Formula & Case & Theory & Remark & Bader charge of S (ground state) [e] & Bader charge of S (with the core hole, counting its charge) [e] & Adsorbate's gain of Bader electrons with the core hole (which overstates the charge transfer) \\
\hline
bare (111)-oriented iridium surface & S atom (bonded to C) of intact adsorbed COS, adsorbed at an areal density of 0.98/nm² & r2SCAN on r2SCAN+rVV10 geometries & at best metastable, as a reacted form is lower & 0.23 & -0.07 & 0.85 \\